Calculated properties

| Formula | Space group | Method | Remark | Formation energy [eV atom⁻¹] |
|---|---|---|---|---|
| In4GaAl3Sb8 | I-4m2 | DFT-LDA | doubtful: it includes the strain energy of another functional's geometry | -0.10 |
| Ti2MoZn3 | P4/mmm | r2SCAN+SOC | - | -0.11 |
| Pb6S5Se | C2/m | r2SCAN+SOC | - | -0.56 |
| Pd2InGa | P4/mmm | TPSS | - | -0.58 |
| K3Co2BiO6 | C2/m | TM | not the ground state; doubtful: it includes the strain energy of another functional's geometry | -1.18 |
| Co2Ni2Ga3Hg | Fmmm | rev-vdW-DF2 | doubtful: it includes the strain energy of another functional's geometry | -0.09 |
| Ti2Pt2SnSi | P-4m2 | DFT-LDA | doubtful: it includes the strain energy of another functional's geometry | -0.89 |
| Bi3S3O2 | I4/mmm | rVV10 | - | -0.88 |
| Rb2CdZnSb2 | P-6m2 | HSE06 hybrid DFT | - | -0.45 |
| TiSn2Se6 | P-31m | HSE06+D3(BJ) | - | -0.65 |
| SrAg2S2 | P-3m1 | r2SCAN meta-GGA | - | -1.06 |
| CdInAsS | R3m | r2SCAN meta-GGA | - | -0.59 |
| NaCdP | F-43m | r2SCAN+D3(BJ) | - | -0.42 |
| Ba3O2S | P-3m1 | r2SCAN meta-GGA | - | -2.61 |
| Ti2TaMo3 | P4mm | r2SCAN meta-GGA | - | -0.10 |
| MoNi5 | Cmmm | BLYP | doubtful: it includes the strain energy of another functional's geometry | 0.01 |
| Ti4WIn3 | P4/mmm | rev-vdW-DF2 | doubtful: it includes the strain energy of another functional's geometry | -0.13 |
| ZrTiN2 | R-3m | r2SCAN meta-GGA | - | -1.90 |
| Cu2In3 | P-3m1 | WC | - | 0.09 |
| ZrRuRhGa | F-43m | TPSS | - | -0.80 |
| Sn4Si3Ge | Cm | DFT (PBEsol) | - | 0.10 |
| Zr6InGa | Pm-3 | SevenNet-l3i5 (machine-learned potential) | - | -0.26 |
| WMoRuPt | Pmmm | MS2 | doubtful: it includes the strain energy of another functional's geometry | -0.21 |
| ReRh2 | Cmcm | mBEEF | - | -0.18 |